DFT results

1. rhombohedral potassium hexafluoroosmate(V) (R3̄, no. 148): r2SCAN maximum local spin magnetic moment μ_spin within a sphere 1.42 μB
2. orthorhombic Rb₂MnAlSe₄ (Fddd, no. 70): r2SCAN+rVV10 main component V_zz of the EFG tensor at Se -13.3 ×10²¹ V/m², electric field gradient asymmetry η at the selenium nucleus 0.64
3. trigonal CaLa (P3̄m1, no. 164): r2SCAN shortest La–La bond length 3.73 angstrom, shortest Ca–Ca bond length 3.87 angstrom
4. tetragonal NiPt₄Zn₃ (I4/mmm, no. 139): r2SCAN closest Ni–Pt contact distance 2.64 angstrom, closest Pt–Zn contact distance 2.64 angstrom
5. hexagonal Mg₄Ru₂GeSi (P6̄m2, no. 187): r2SCAN abs. cross section per particle volume (small sphere in water, 400–700 nm) 20 μm²/μm³, abs. cross section per particle volume (small sphere in water, 700–1350 nm) 6.9 μm²/μm³
6. tetragonal Zr₆In₂C (P4/mmm, no. 123): r2SCAN CIELAB lightness 77, CIELAB a* 1, CIE b* -2, metric chroma C*_ab 2
7. CaY3Ag4 (P4/mmm): r2SCAN Ca 3d PDOS at E_F (states/eV/Ca atom) 0.46, Y 4d PDOS at E_F (states/eV/Y atom) 0.88, Ag 4d PDOS at E_F (states/eV/Ag atom) 0.054
8. tetragonal ScTiRh₄Al₂ (P4/mmm, no. 123): r2SCAN elastic constant C11 308 GPa, elastic constant C12 110 GPa, elastic constant C13 171 GPa, elastic constant C33 242 GPa, elastic constant C44 100 GPa, elastic constant C66 45.2 GPa
9. monoclinic AuAmBr₆ (C2/m, no. 12): r2SCAN+rVV10 electron effective mass along [010] 0.57 m_e, conduction-band effective mass 19° off the bc-plane normal 35 m_e
10. orthorhombic TiPdSi (Pnma, no. 62): r2SCAN elastic constant C11 269 GPa, elastic constant C12 136 GPa, elastic constant C13 106 GPa, elastic constant C22 262 GPa, elastic constant C23 134 GPa, elastic constant C33 332 GPa
11. monoclinic Ba₂MgIn₂P₄ (C2/m, no. 12): HSE06 calculated lowest direct bandgap 1.49 eV, calculated SOC-corrected band gap 1.08 eV
12. hexagonal RbCr₃F₉ (P6/mmm, no. 191): r2SCAN+U site-projected magnetic moment of Cr 2.71 μB
13. rhombohedral Sc₆TaO₁₂ (R3̄, no. 148): r2SCAN magnitude of C_Q(Ta) 1554 MHz, highest Ta NQR frequency 333 MHz
14. monoclinic CuAs₂O₆ (C2/m, no. 12): r2SCAN+U ⟨μ_spin(Cu)⟩ including induced moments 1 μB
15. triclinic PtTeBr₂ (P1̄, no. 2): r2SCAN with spin–orbit coupling valence-band spin-splitting energy 0.00 meV, valence-band spin-splitting constant 0.00 eV Å, conduction-band spin splitting 0.00 meV, spin-splitting parameter α of the conduction band 0.00 eV Å
16. monoclinic Y₆Pt₂C (P2₁/c, no. 14): r2SCAN DOS(E_F) 0.92 per eV per atom
17. Y2HgS4 (Fd-3m): r2SCAN+rVV10 shifted to the HSE06 gap α_direct at λ = 589 nm 2.6 per μm, η_max of an ideal 0.5 μm thick solar cell (direct transitions only) 29.5 %
18. hexagonal Yb₅Pt₃ (P6₃/mcm, no. 193): r2SCAN spectral width of the indefinite-permittivity range 0.00 eV, average imaginary part of the interband relative permittivity (800–2500 nm) 39
19. PdCuAuZn (F-43m): r2SCAN interband part of Im ε(ω) at a photon energy of 0.5 eV 23, interband part of Im ε(ω) at a photon energy of 0.75 eV 6.8, interband part of Im ε(ω) at a photon energy of 1 eV 3.4, interband part of Im ε(ω) at a photon energy of 1.25 eV 2.4, interband part of Im ε(ω) at a photon energy of 1.5 eV 2.7, interband part of Im ε(ω) at a photon energy of 2 eV 7.9
20. Y6MnSb2 (P-62m): r2SCAN+rVV10 plasma frequency ω_p 1.66 eV, rms electron group velocity at E_F 3.10 ×10⁵ m/s, ρλ 57.0 ×10⁻¹⁶ Ω m², minimum unscreened plasma frequency 1.26 eV, maximum Drude plasma frequency 2.26 eV, electrical resistivity times electron mean free path (ρ·λ) for transport along the best axis 31.1 ×10⁻¹⁶ Ω m²
21. tetragonal LiAg₂PS₄ (I4̄2m, no. 121): r2SCAN cell volume per atom 21 Å^3/atom
22. MAX-phase Mo₂GaC: r2SCAN spectral width of the indefinite-permittivity range 0.00 eV, average imaginary part of the interband relative permittivity (800–2500 nm) 31
23. triclinic CaLa₆Rh₄ (P1, no. 1): r2SCAN La 5d PDOS per atom integrated over occupied states 2.2, lanthanum 5d band centre (filled states only, Fermi level at zero) -1.88 eV, La 4f PDOS per atom integrated over occupied states 0.2, lanthanum 4f band centre (filled states only, Fermi level at zero) -1.99 eV, Rh 4d PDOS per atom integrated over occupied states 8.3, rhodium 4d band centre (filled states only, Fermi level at zero) -2.59 eV
24. SiAsS3 (C2/m): r2SCAN+rVV10 electron band mass 0.83 m_e
25. trigonal K₃Li(SeO₃)₂ (P3̄m1, no. 164): r2SCAN main component V_zz of the EFG tensor at Li 0.00 ×10²¹ V/m², main component V_zz of the EFG tensor at Se -32.4 ×10²¹ V/m², electric field gradient asymmetry η at the selenium nucleus 0.00, main component V_zz of the EFG tensor at O 13.9 ×10²¹ V/m², electric field gradient asymmetry η at the oxygen nucleus 0.10, magnitude of C_Q(O) 8.61 MHz
26. InHfF5 (Immm): r2SCAN non-SOC r2SCAN band gap 4.49 eV
27. orthorhombic HfTi₂NiCu₂Al₃ (Amm2, no. 38): r2SCAN CIELAB lightness 79, CIELAB a* -1, CIE b* 7, metric chroma C*_ab 7
28. monoclinic gadolinium iodide (C2/m, no. 12): r2SCAN+rVV10 maximum local spin magnetic moment μ_spin within a sphere 7.01 μB
29. orthorhombic C₃H₇NO₂ (Pna2₁, no. 33): r2SCAN+rVV10 C 2p PDOS per atom integrated over occupied states 2.6, normalized first moment of the occupied C 2p projected density of states about the VBM -4.75 eV, H 1s PDOS per atom integrated over occupied states 0.6, normalized first moment of the occupied H 1s projected density of states about the VBM -5.53 eV, O 2p PDOS per atom integrated over occupied states 4.7, normalized first moment of the occupied O 2p projected density of states about the VBM -2.51 eV
30. Sc2Zn5Sn (Cmcm): r2SCAN cell volume per atom 18 Å^3/atom
31. K2NaOCl (Amm2): r2SCAN+rVV10 calculated band-gap energy 1.8 eV
32. Sr2Au2Ga3 (C2/m): r2SCAN real part of the dielectric function at 633 nm -7.6, ε_2 at 633 nm 14